Computed values

Compound; Symmetry; Functional; Remark; Enthalpy of formation [eV per atom]
ordered Hf0.75Zr0.25Se2; Pmmm; PBEsol; doubtful: it relaxed to a cell whose proportions differ from the given one's by over 8%; -0.99
Ti5Ge; P-62m; LDA; doubtful: it includes the strain energy of another functional's geometry; -0.25
Cd6S5Te; C2; PBEsol; -; -0.58
V5P6; Cmmm; SOGGA; doubtful: it includes the strain energy of another functional's geometry; -0.43
BaBiPS4; C2/m; PBEsol; -; -0.80
TiPd6Ge6; P6/mmm; PBEsol; -; -0.37
Mg4Zn4S7Se; P3m1; PBEsol; -; -1.06
ZrTiFe2Ir2Al2; P-4m2; PET-OMat-S (machine-learned potential); -; -0.73
TaW6Cu; P4/mmm; r2SCAN; -; 0.20
ZrLiGe; I4/mmm; SCAN; doubtful: it includes the strain energy of another functional's geometry; -0.66
Fe3CuSi4; R3; PET-OMat-S (machine-learned potential); -; -0.38
Ag5Al3; P3m1; HSE06; -; -0.02
Sr2MgPb3; Cm; PET-OMat-S (machine-learned potential); -; -0.39
BaPbRuGe2; I4mm; optB88-vdW; -; -0.32
Ir3Rh; I4/mmm; MACE-MPA-0 (machine-learned potential); -; -0.01
Fe2TeSeS2; Pm; PBEsol; -; -0.43
Ca2Co3NiSi4; C222; PET-OMat-S (machine-learned potential); -; -0.62
Pb3HgSe4; P4/mmm; vdW-DF3-opt2; doubtful: it includes the strain energy of another functional's geometry; -0.43
ScPtAu7; Imm2; HSE06; -; -0.31
YCu2AlGa; I4mm; LDA; doubtful: it includes the strain energy of another functional's geometry; -0.42
Ba4Al6O12Se; I-43m; PBEsol; -; -3.00
PbCu3Te2Se2; Fmm2; SevenNet-l3i5 (machine-learned potential); -; -0.14
Pd5Ag2Bi; I4/mmm; SCAN+rVV10; doubtful: it includes the strain energy of another functional's geometry; -0.13
Zr2PtNi3In2; P-4m2; PBEsol; -; -0.54